Simulation summary

1. sapphire (Al$_{2}$O$_{3}$), calcium-for-aluminum substitution (Ca$_{Al}$), charge +1, spin 1, about C1 symmetry, nucleus: Al with 6 O at 1.80 to 2.12 Å, 2.12 Å from the atom with the most spin: HSE06 quadrupole coupling eQVzz/h of ²⁷Al -6.72 MHz, field-gradient asymmetry η 0.82, net spin on the atom (in its Voronoi cell) -0.007 electrons, net s spin on the atom (in its PAW sphere) -0.003 electrons, net p spin on the atom (in its PAW sphere) -0.004 electrons, net d spin on the atom (in its PAW sphere) -0.001 electrons
2. wurtzite AlN in P63mc, Ca on Al's site next to Ga on Al's site, charge +1, spin 1, about C1 symmetry, nucleus: Al with 4 N at 1.85 to 1.93 Å, 1.93 Å from the atom with the most spin: r2SCAN on HSE06 geometries quadrupole coupling eQVzz/h of ²⁷Al 8.46 MHz, net spin on the atom (in its Voronoi cell) -0.003 electrons